Simulation summary

formula & space group & system & experiment & functional & remark & result \\
\hline
4H-silicon carbide & P6$_{3}$mc & fluorine–nitrogen complex ($\mathrm{F_{C}}$–$\mathrm{N_{C}}$), 4H polytype, charge -1, C1 symmetry, atom: the defect's N, with 3 Si as neighbours & - & PBEsol at r2SCAN's lattice & - & Einstein wavenumber ν̃_E in the stiffest direction with the remaining atoms held fixed 806 1/cm \\
gaseous Zn(C4H7)2 (C4H7 has SMILES [CH-]=C(C)C) & - & of the crystal in space group P21, Z = 16 (primitive cell) & - & rev-vdW-DF2 & - & dipole moment 0.81 D \\
clean (111) surface of copper & - & C atom (in C6H18N3Sn; bonded to 3 H and N; one of 6 alike) of reacted Sn(NMe2)4 (split into C6H18N3Sn (on Cu) and C2H6N (on Cu)), areal coverage of 0.67 per square nanometer & - & r2SCAN on r2SCAN+rVV10 geometries & other products may be lower & atoms-in-molecules (AIM) charge on C in the ground state 0.37 e; QTAIM charge of C in the presence of the core hole, including the hole's charge -0.75 e; adsorbate's uptake of Bader electrons in response to core ionisation (overstates the charge transfer) 0.50; highest minus lowest initial-state C 1s core-level shift (CLS) among like atoms 0.37 eV \\
tetragonal barium titanate & - & substitutional indium impurity at the titanium site ($\mathrm{In_{Ti}}$) & - & r2SCAN with HSE06 band edges & the perfect host is probably unstable at 0 K; this method missed its lab check & most positive stable charge 1 e; minimum stable charge state -1 e \\
uncovered β-Ga$_{2}$O$_{3}$ (010) surface & - & ordered monolayer of the sulfonic acid C10H5F17O3S (R-SO3H → RSO3* + H*, R = 1H,1H,2H,2H-perfluorodecyl, H* on a surface anion), 2.91 molecules per square nanometre, with 2 in the computational cell & - & optB88-vdW on rev-vdW-DF2 geometries & this kind of calculation missed its lab check; such changes were mostly too negative & change in work function after coating, taken as the vacuum-level step with band bending neglected 0.69 eV \\
gas-phase dissociative ionization e⁻ + AsH(NEt2)2 → As(NEt2)2⁺ + H + 2 e⁻ & - & - & - & r2SCAN-D4//ωB97X-D3(BJ) & not checked against measurements & thermochemical threshold E$_{th}$(0 K) 8.30 eV \\
amorphous indium gallium zinc oxide with an atomic ratio of In:Ga:Zn = 3:1:1 & - & Zn atom (neighbours O at 1.98, 2.02 and 2.05 Å; H at 1.63 Å; nearest metal Ga at 2.90 Å; 1.63 Å from the defect) at interstitial H (charge -1; as H on metal; nearest metals Zn at 1.6 Å, Ga at 1.8 Å, In at 3.1 Å, In at 3.3 Å and In at 3.3 Å) & - & r²SCAN & not checked against measurements; a learned potential made the glass; usually not the lowest form at this charge; without the cell's charged background, about 0.2 eV higher per unit of positive charge; with the core hole its sign may differ & Zn 1s XPS binding energy shift (initial-state approximation) referenced to the mean of all Zn sites in the defect-free film 0.39 eV; Zn 1s binding energy shift in the initial-state approximation, relative to the same atom without the defect 0.61 eV \\
OsAl & Pm-3m & free-standing 1.21 nm diameter [110] nanowire, 36 atoms per repeat, as Al18Os18 & - & r²SCAN & not checked against measurements; magnetic here, unlike the bulk, perhaps spuriously & excess energy with respect to bulk at 0 K 0.833 eV per atom; effective surface energy γ$_{eff}$ at 0 K (excess energy per nominal area) 2.99 J/m^2 \\
cobalt (Co) & P6$_{3}$/mmc & (30-34) surface plane, miscut from (10-11), no reconstruction, short first interlayer spacing on the terrace, lowest-energy step-edge termination (PBEsol), minimum coordination number 7 at Co & Co (phase not stated): work function 5 eV (typical literature value) & RPBE on rescaled PBEsol geometries & not checked against measurements & workfunction 4.47 eV \\
Cl on O's site in amorphous In-Ga-Zn oxide (In:Ga:Zn = 2:3:1) & - & at an O site originally bonded to Ga at 1.88 Å, Ga at 2.02 Å, Zn at 2.12 Å, In at 2.22 Å & - & HISS & a learned potential made the glass; not checked against measurements; one site in one model; includes a lasting rearrangement of the glass & reaction energy ΔE for V_O (charge 0) + ½Cl$_{2}$ → filled site (charge +1) with E$_{F}$ at the conduction band minimum (negative if favourable) -2.05 eV; reaction energy ΔE for V_O (charge +2) + ½Cl$_{2}$ → filled site (charge +1) with E$_{F}$ at the conduction band minimum (negative if favourable) -2.07 eV \\
titanium disilicide (TiSi$_{2}$) & Cmcm & substitutional aluminum impurity at the silicon site ($\mathrm{Al_{Si}}$), most favorable crystallographically distinct site & - & PBEsol on r2SCAN geometries & not checked against measurements & solution energy of Al relative to bulk Al and bulk Si 0.11 eV \\
Sb in place of one Si atom 4.5 Å below the Mo/Si-terminated tetragonal MoSi2(110) surface & - & - & - & rev-vdW-DF2 & this method missed its lab check on pure metals & substitutional impurity formation energy (μ_Sb set by gaseous SbH$_{3}$ minus 3/2 H$_{2}$, μ_Si by bulk solid Si) 0.60 eV \\
unsupported (001) nanosheet comprising 6 cationic layers of m-Hf$_{0.5}$Zr$_{0.5}$O$_{2}$ (P21/c) & - & 2×1 cell with Hf and Zr in alternating planes, unpassivated surfaces, 1 Mg replacing Hf and 1 O vacancy per 53-Å² cell, dopants centrally placed & - & r2SCAN+rVV10 & not checked against measurements & Mg substitution energy, rocksalt MgO consumed and monoclinic HfO$_{2}$ produced 1.413 eV per Mg \\
S/Si(100), coverage 10.2 S nm⁻², adsorbed on the clean p(2×2) buckled-dimer reconstruction & - & reaction 1/2 S2(g) → S(surface), 1.18 nm² slab cell & - & rev-vdW-DF2//r2SCAN+rVV10 & r2SCAN+rVV10 missed its lab check on metals; a rebuilt layer, which a real surface needn't reach & cumulative average reaction energy up to this coverage, starting from zero -2.17 eV; interval-averaged reaction energy (coverage from 6.8/nm² to the current coverage) -1.76 eV \\
formation of IrH$_{2}$(CH$_{3}$)(PF$_{3}$)$_{3}$ from IrH(PF$_{3}$)$_{3}$ and CH$_{4}$ by gas-phase oxidative addition & - & - & - & PW6B95-D3(BJ)//ωB97X-D3(BJ) & the same calculation in ωB97M-V missed its lab check on activation energies & ΔH‡(298 K) relative to separated reactants on the singlet surface 62.7 kJ/mol \\
HZO (HfZrO$_{4}$) & Pc & aluminum–scandium complex ($\mathrm{Al_{Hf}}$–$\mathrm{Sc_{Hf}}$), polar orthorhombic phase, Hf and Zr in alternate (001) planes, charge -1, spin 1/2, about C1 symmetry, nucleus: Sc with 7 O at 2.04 to 2.58 Å, part of the defect, 2.58 Å from the atom with the most spin & - & r2SCAN on HSE06 geometries & not checked against measurements; this charge is never the stable one & ⁴⁵Sc quadrupolar coupling constant C$_{Q}$ -19.6 MHz \\
oxygen vacancy in amorphous In–La–O (In:La = 5:1) & - & average over 7 sites, each O site surrounded by 3 In + 1 La & - & HSE & a learned potential made the glass; not checked against measurements & smallest single-jump barrier for the vacancy to move, charge +2 0.27 eV \\
monoclinic ZrO2 & P21/c & Ti on Zr's site next to interstitial O, in its lowest form at each charge & - & HSE & not checked against measurements & min eig(P$_{ij}$), elastic dipole tensor, q = -2, E$_{F}$ − E$_{VBM}$ = 0 (positive for expansion) -8.4 eV; intermediate principal value of the elastic dipole tensor (positive = expansive) for charge state -2, Fermi level at the VBM -1.9 eV; maximum eigenvalue of the elastic dipole tensor P$_{ij}$ for q = -2 and E$_{F}$ = E$_{VBM}$ (positive = expansive) -0.3 eV \\
amorphous In-Zn mixed oxide with a molar In-to-Zn ratio of 1:5 & - & O atom (bonded to 1 In and 3 Zn; 2.53 Å from the defect) at an O vacancy (charge +2; the missing O was bonded to 1 In and 3 Zn; nearest metals Zn at 1.7 Å, Zn at 1.9 Å, Zn at 2.5 Å, In at 2.7 Å and Zn at 3.3 Å) & - & r²SCAN & such values missed their lab check; a learned potential made the glass; includes a lasting rearrangement of the glass & ¹⁷O quadrupolar coupling constant C_Q 3.28 MHz; asymmetry η$_{Q}$ of the quadrupole coupling tensor 0.53 \\
adsorbed Al(CH$_{3}$) on RhAl(110) (mixed Al/Rh termination, C precoverage 8.9 nm⁻²) & - & slab cell with a surface area of 1.01 nm² & - & rev-vdW-DF2 & this method missed its lab check on clean surfaces; the surface itself rearranges; the layer rearranges into a lower form than its reference; may include a further rebuilding of the surface; the layer is metastable & formation energy (reference species: Al(s), CH$_{4}$(g), H$_{2}$(g)) -1.71 eV; adsorption energy difference from the bare surface (positive if weaker) -0.76 eV \\
reaction Si3H8* → SiH3SiH2* + SiH3* on Si-terminated MnP-type RhSi(011) (axes b < a < c) precovered with 4.4 PF3 per nm² & - & slab cell with a surface area of 1.58 nm² & - & r2SCAN+rVV10//rev-vdW-DF2 & the same calculation in rev-vdW-DF2 missed its lab check on clean surfaces' barriers; only an estimate, as no saddle converged; it binds differently on the clean surface; the clean surface's value is doubtful & ΔE$_{TS}$ relative to the clean surface (gas-phase reference for both) 0.68 eV \\
SiO$_{2}$(101) (α-cristobalite, 4.9 single silanols/nm²) & - & band of the O-H stretch of weakly hydrogen-bonded OH bonded to Si (one mode per cell) at the reacting site after the step O-H* + Si(nPr)(OMe)3 → O-Si(OMe)3* + C3H8, 1.6 nm² per periodic cell & - & rev-vdW-DF2 & not checked against measurements; the product may have lower forms & IR intensity per cell with the field normal to the surface 7.8 km/mol \\
rutile (titanium dioxide) & - & substitutional osmium impurity at the titanium site ($\mathrm{Os_{Ti}}$), charge +1, spin 3/2, about D2h symmetry, nucleus: Ti with 6 O at 1.89 to 2.01 Å, 3.02 Å from the atom with the most spin, mean of 2 alike & - & HSE & hardly checked against measurements for such a metal & ⁴⁷Ti isotropic hyperfine coupling constant -3.50 MHz; dipolar hyperfine constant T for ⁴⁷Ti (A∥ = a$_{iso}$ + 2T) -0.37 MHz \\
amorphous indium gallium zinc oxide with an atomic ratio of In:Ga:Zn = 1:4:1 & - & Zn atom (bonded to 4 O; 3.67 Å from the defect) at an O vacancy holding one H (charge -1; as H on metal; the missing O was bonded to 1 In, 1 Ga and 1 Zn; nearest metals Zn at 2.2 Å, Ga at 2.2 Å, In at 2.5 Å, Ga at 2.8 Å and Zn at 3.1 Å) & - & LAK on r2SCAN geometries & such values missed their lab check; a learned potential made the glass; it may ionize in a larger cell; metals trap two of the electrons, and in HSE06 such forms are almost never as stable as charge +1 & ⁶⁷Zn C_Q 24.3 MHz \\
reaction SiH3CH3* → CH3* + SiH3* on Ru/Si-terminated CsCl-type RuSi(110) precovered with 2.1 tmm per nm² & - & 0.97 nm² cell, tmm: trimethylenemethane & - & rev-vdW-DF2 & this method missed its lab check on clean surfaces' barriers; the surface itself rearranges & transition-state energy relative to the separately adsorbed products 1.71 eV; energy of the activated complex relative to the reactant in the gas phase 0.55 eV; ΔE$_{TS}$ relative to the clean surface (gas-phase reference for both) 0.81 eV \\
hydroxylated α-Al$_{2}$O$_{3}$(0001) (15.3 bridging OH/nm²) & - & band of the Si-O stretch of O bonded to two Al and Si (one mode per cell) at the reacting site before the step O-H* + O-SiMe2(NMe2)* → (O)2SiMe2* + HNMe2 (earlier: SiMe2(NMe2)2 binds at O-H and loses NMe2 as HNMe2), 1.4 nm² per periodic cell & - & rev-vdW-DF2 & not checked against measurements & IR intensity per cell with the field normal to the surface 160 km/mol \\
amorphous In-Ga-Zn oxide (In:Ga:Zn = 10:1:1) & - & O atom (bonded to 3 In and 1 Zn; 2.90 Å from the defect) at an O vacancy (charge +2; the missing O was bonded to 2 In and 1 Ga; nearest metals Ga at 1.3 Å, In at 2.4 Å, In at 2.5 Å, Zn at 2.9 Å and In at 3.3 Å) & - & LAK on r2SCAN geometries & such values missed their lab check; a learned potential made the glass; includes a lasting rearrangement of the glass & ¹⁷O quadrupolar coupling constant C_Q -1.17 MHz \\
amorphous In-Ga-Zn oxide (In:Ga:Zn = 5:1:6) & - & O atom (bonded to 3 In and 1 Zn; 3.57 Å from the defect) at an O vacancy holding one H (charge +1; as H on metal; the missing O was bonded to 3 In and 1 Ga; nearest metals Ga at 1.7 Å, In at 2.4 Å, In at 2.4 Å, In at 2.8 Å and Zn at 3.5 Å) & - & r²SCAN & such values missed their lab check; a learned potential made the glass; the sign means little, as η is near 1 & ¹⁷O quadrupolar coupling constant C_Q -2.39 MHz; asymmetry η$_{Q}$ of the quadrupole coupling tensor 0.95 \\
amorphous Al$_{2}$O$_{3}$ on an amorphous InGaZnO$_{4}$ substrate & - & Al atom (bonded to 4 O at 1.78 to 1.86 Å and 1 Cl at 2.49 Å; bonded to the added Cl; at the interface) at an O vacancy with added 2 Cl (charge +2; 1.2 Å into the amorphous InGaZnO4 from the interface) in a stack & - & r2SCAN ΔSCF on HSE06 geometries & atoms' shifts narrowly missed their lab check; one small model of the interface; includes a wider rearrangement of the stack; the frozen core made Al's shifts 12% off in test molecules & Al 2p core-level shift relative to the same atom in the defect-free structure 1.34 eV \\
monoclinic hafnium oxide & P2$_{1}$/c & silicon–tantalum complex ($\mathrm{Si_{Hf}}$–$\mathrm{Ta_{Hf}}$), charge +1, atom: O with 1 Si at 1.70 Å and 3 Hf at 2.37 to 2.79 Å, 1.7 Å from the defect & - & r²SCAN & - & QTAIM atomic charge of O in the ground state -1.51 e; change in O Bader charge relative to the perfect crystal -0.16 e \\
Ta4N5 & I4/m & Pt on N's site, the lowest of the inequivalent sites, rich limits set by the pure elements or spontaneous vacancies, ignoring other compounds & - & r²SCAN & not checked against measurements & solution energy of Pt under Ta-rich conditions, relative to bulk Pt 1.64 eV; solution energy of Pt under N-rich conditions, relative to bulk Pt 3.20 eV \\
CH$_{3}$CH(CH$_{3}$)OH(ads) → CH$_{3}$CH(CH$_{3}$)O(ads) + H(ads) on Rh(111) at a F precoverage of 9.9 nm⁻² & - & slab cell with a surface area of 1.01 nm² & - & rev-vdW-DF2 & this method missed its lab check on clean surfaces' barriers; any barrier to entering the layer is left out & energy of the activated complex relative to the reactant in the gas phase 0.15 eV \\